Calculations on a substrate-free layer, 1.23 nm thick, parallel to the (111) plane of cubic CoSi2 (cobalt disilicide) in Fm-3m (12 atomic planes, both sides ending in Si 0.77 Å above the adjacent Co plane as cut, ordered N overlayer adsorbed on the upper side at 8.2 atoms nm⁻², current in the [10-1] direction at 300 K) with PBEsol on rescaled r2SCAN geometries (remark: not checked against measurements) yield a ballistic conductance per width of 10.9 G₀/nm, a ballistic conductance per cross-sectional area of 0.691 ×10¹⁵ S/m², a ratio to the bulk's ballistic conductance per area of 0.860, a ratio to the bulk's conductivity (at the same constant relaxation time) of 0.554 and a ratio to the clean film's ballistic conductance (along the same crystal direction) of 0.809.